1. tetragonal Nb3Pd2 (I4/mmm, tetragonal): AM05 (remark: doubtful: it includes the strain energy of another functional's geometry) E_form -0.26 eV per atom
2. tetragonal Rh2PtAl (P4/mmm, tetragonal): r2SCAN+SOC E_form -0.58 eV per atom
3. tetragonal K2OsO2Br4 (I4/mmm, tetragonal): HSE06 hybrid DFT E_form -1.18 eV per atom
4. monoclinic MoB3 (C2/m, monoclinic): r2SCAN meta-GGA E_form -0.23 eV per atom
5. orthorhombic SnCSi6 (Pmm2, orthorhombic): r2SCAN+rVV10 E_form 0.25 eV per atom
6. trigonal Ga9NAs8 (P31m, trigonal): GGA-PBEsol E_form -0.27 eV per atom
7. MgZn5O6 (C222): BEEF-vdW (remark: doubtful: it includes the strain energy of another functional's geometry) E_form -1.68 eV per atom
8. Ir2RhTe3S6 (C2/m): PET-OMAD-S (machine-learned potential) E_form -0.30 eV per atom
9. MgYCuZn (F-43m): PET-MAD-S 1.6 (machine-learned potential) E_form -0.28 eV per atom
10. trigonal HfW2AlN4 (P3m1, trigonal): PET-OMat-S (machine-learned potential) E_form -0.62 eV per atom
11. monoclinic CdZn5STe5 (Cm, monoclinic): r2SCAN meta-GGA E_form -0.59 eV per atom
12. SrPtZnAl2 (I4mm): SCAN (remark: doubtful: it includes the strain energy of another functional's geometry) E_form -0.79 eV per atom
13. Ti2P2TeSe (Imm2): DFT-LDA (remark: doubtful: it includes the strain energy of another functional's geometry) E_form -0.93 eV per atom
14. rhombohedral CaLaS2 (R-3m, rhombohedral): OFR2 E_form -2.28 eV per atom
15. hexagonal YCu3B2 (P6/mmm, hexagonal): AM05 (remark: doubtful: it includes the strain energy of another functional's geometry) E_form -0.01 eV per atom
16. ZrNbMoN3 (P-3m1): HSE06 hybrid DFT (remark: doubtful: it includes the strain energy of another functional's geometry) E_form -1.00 eV per atom
17. rhombohedral ordered Ga0.8Al0.2P0.6As0.4 (R3m, rhombohedral): GGA-PBEsol E_form -0.39 eV per atom
18. tetragonal RhPdZnAl (P4mm, tetragonal): rVV10 E_form -0.74 eV per atom
19. tetragonal LaCoAl5 (P4/mmm, tetragonal): r2SCAN+rVV10 (remark: doubtful: it includes the strain energy of another functional's geometry) E_form -0.35 eV per atom
20. trigonal VTa4NbC6 (P-3m1, trigonal): PET-OMAD-S (machine-learned potential) E_form -0.64 eV per atom
21. orthorhombic Sc2Co2MnCuGe4 (C222, orthorhombic): MACE-MPA-0 (machine-learned potential) E_form -0.44 eV per atom
22. monoclinic ordered Ga0.25Al0.25In0.5As (P2/m, monoclinic): PET-MAD-S 1.6 (machine-learned potential) E_form -0.09 eV per atom
23. orthorhombic ZnP2 (Pna2_1, orthorhombic): r2SCAN+rVV10 E_form -0.31 eV per atom; vs measured: ZnP2 (phase not stated): formation enthalpy = -101.7 kJ/mol (298 K, relative to white phosphorus)
24. tetragonal Zr4RuRh (P4/mmm, tetragonal): HSE06 hybrid DFT (remark: doubtful: it includes the strain energy of another functional's geometry) E_form -0.61 eV per atom
25. monoclinic SrC2N2Se2 (C2/c, monoclinic): PET-OMat-S (machine-learned potential) E_form -0.39 eV per atom
26. orthorhombic ZrTi2Pd3Zn6 (Imm2, orthorhombic): r2SCAN+rVV10 E_form -0.45 eV per atom
27. RhCuAl2 (Fm-3m): HSE06 hybrid DFT E_form -0.76 eV per atom
28. AlB2-type YB2 (P6/mmm): WC E_form -0.63 eV per atom
29. orthorhombic WZrSi2 (Imm2, orthorhombic): r2SCAN meta-GGA E_form -0.18 eV per atom
30. trigonal ordered PtS1.5Te0.5 (P3m1, trigonal): BEEF-vdW (remark: doubtful: it relaxed to a cell whose proportions differ from the given one's by over 8%) E_form -0.30 eV per atom
31. cubic Ba2TlTaO6 (Fm-3m, cubic): GGA-PBEsol E_form -2.53 eV per atom
32. tetragonal Zn2OS (I-42d, tetragonal): GGA-PBEsol E_form -1.09 eV per atom